copper (No. 225), Al impurity on the (111) surface, referenced to aluminum replacing a surface-layer copper atom in the middle of the terrace, one solute per 7.6 Å of step, on unreconstructed vicinal (332) with terraces of width 11.7 Å and close-packed B steps exposing triangular microfacets by DFT (PBEsol) (remark: not checked against measurements; sensitive to the k-mesh) => relative energy of the solute on a step-edge Cu lattice site 0.05 eV, relative energy of the solute on a first-layer Cu lattice site at the base of the step 0.11 eV, site energy as a step-attached adatom (extra Cu atom referenced to the bulk) 0.53 eV, relative energy of the adatom-on-terrace configuration (additional Cu atom taken at the bulk energy per atom) 1.31 eV
elementary step SiH4* + * → SiH3* + H* on tetragonal WSi2(112) with Si termination by rev-vdW-DF2 => Si-H separation at the saddle point for the dissociating bond 1.80 Å, magnitude of the imaginary frequency at the transition state in the rigid-slab approximation 157 cm-1, total net Bader charge of the adsorbed species in the TS geometry -0.34 e, ZPE correction to the forward barrier -0.04 eV
F atom loss on electron ionization of gaseous C2F3I leaving a rearranged CFICF⁺ cation and 2 free electrons, parent molecule: trifluoroiodoethylene by r2SCAN-D4//ωB97X-D3(BJ) => thermochemical threshold at 0 K 14.26 eV
electron-attachment-induced PF3 loss from gas-phase Ni(PF3)4 giving Ni(PF3)3⁻ by ωB97M-V//ωB97X-D3(BJ) (remark: not checked against measurements) => thermochemical threshold at 0 K -0.17 eV
SiGe (F-43m) with 6.25% of the Si atoms replaced by C (1.5×10²¹ cm⁻³), ordered alloy phase, periodic dopants in the neutral charge state, undoped r2SCAN lattice vectors, spin-orbit effects omitted by TASK on r2SCAN geometries (remark: the same calculation in HSE06 missed its lab check; other states lie between the host-like edges) => calculated ΔE_g on doping (host-like band edges) 0.008 eV
gas-phase dissociative ionization e⁻ + BMeI → BMe⁺ + I + 2 e⁻ by r2SCAN-D4//ωB97X-D3(BJ) (remark: not checked against measurements) => thermochemical threshold at 0 K 11.28 eV
single Rh atom on S-deficient freestanding monolayer 1T-HfS2, with a closest pair of S atoms removed from the top and bottom surfaces by HSE06+rVV10 on r2SCAN+rVV10 geometries (remark: not checked against measurements; leaving the opening costs more) => through-plane migration barrier across the sheet from the landing site 1.79 eV
wurtzite AlN (P63mc), Sn on Al's site, net spin 0 μB at charge +1 and 1 μB at charge 0 by DD-r2SCAN + one-dimensional multiphonon theory with HSE06 coupling (remark: one charge is never the lowest (negative U); from an extrapolated curve; near or past the s-wave limit, so it only shows fast capture; such values missed their lab check badly, and real capture can be far faster) => direct NMP electron capture cross section, 300 K, charge state +1 8.7e-13 cm²
zirconium (No. 194), substitutional W atom (WZr) by r2SCAN meta-GGA => atomic magnetic moment of tungsten 0.0 μ_B, relaxation volume -10.4 Å^3, shortest tungsten-zirconium distance 3.03 Å
missing O atom near the interface of Al2O3 with 4H-SiC(0001), 3.1 Å into the amorphous Al2O3 from interface 2, the C face, (000-1), of 4H-SiC against Al2O3, at a site bonded to 3 Al, Fermi level at the VBM of 4H-SiC, against O2 molecules by HSE06 hybrid DFT (remark: one site in one model; a lower structure may be missing; not checked against measurements) => defect formation energy in charge state +2 2.90 eV
polar o-phase (Pca21) Hf0.5Zr0.5O2 (111) film with 5 layers of metal ions and vacuum on both sides, P ∥ c, alternating Hf/Zr planes, 2 H2O(ads) per face and 1 H⁺ moved (P+ face → P− face) per 45 Å² by one-shot HSE06 on r2SCAN+rVV10 orbitals and geometries (remark: not checked against measurements; sensitive to the arrangement of H; the k-mesh can miss a band edge) => ionization potential E_vac − E_VBM at the positively polarized surface 7.02 eV, ionization potential (IP) of the negative polar face 7.08 eV, electron affinity of the positive polar surface 1.24 eV, χ (P⁻ surface) 1.30 eV, calculated E_gap (counting any surface states) 5.8 eV
(0001) face of low quartz (SiO2), initially adsorbate-free and closed by Si–O–Si linkages, with HBr adsorbed to an areal density of 2.8 nm⁻², 1.44 nm² slab cell by r2SCAN+rVV10 (remark: a rebuilt layer, which a real surface needn't reach) => valence-band maximum (VBM) of the upper half-slab on the absolute vacuum scale -7.91 eV, LUMO level of the upper half of the slab relative to vacuum -2.14 eV
Ce-substituted ZrO2 with the tetragonal P42/nmc structure and an Ce cation fraction of 6.25%, -3% biaxial strain relative to the polar phase's (111) plane, lowest-energy orientation for this phase, one Zr30Ce2O64 SQS cell by r2SCAN+rVV10 (remark: the tetragonal cell is distorted, and is tetragonal only on average) => Ce effective coordination number 7.3, average length of bonds to Ce 2.295 Å, Zr effective coordination number 6.2, average length of bonds to Zr 2.133 Å, O effective coordination number 3.2, average length of bonds to O 2.143 Å
gaseous CoO(OH)⁺, quartet, cation of: hydroxooxocobalt by ωB97X-D3(BJ) (remark: a ground state's spin is unsure) => Co Hirshfeld charge 0.97 e, Hirshfeld charge of the lone O atom attached to the central Co atom -0.06 e, OH group charge (Hirshfeld) 0.08 e, Hirshfeld spin density on Co 2.94, integrated spin density on the monoatomic O ligand of the central Co (Hirshfeld partitioning) -0.49, unpaired spin population on the hydroxyl ligand from Hirshfeld analysis 0.55
Hf(OEt)4 adsorbed on Si(100)-(2×1), with one H on each dimer atom, molecularly adsorbed at 0.42 per nm² by r2SCAN+rVV10 => smallest interatomic distance between non-bonded adsorbate Hf and surface H atoms 2.96 Å, largest Δd(Hf-O) on adsorption 0.036 Å, largest Δd(C-O) on adsorption 0.012 Å
Sn single atom on pristine GaSe monolayer, free-standing by HSE06+rVV10 on r2SCAN+rVV10 geometries (remark: the same calculation in r2SCAN+rVV10 missed its lab check; may not be converged) => energy at the penetration transition state, referenced to the free atom 0.21 eV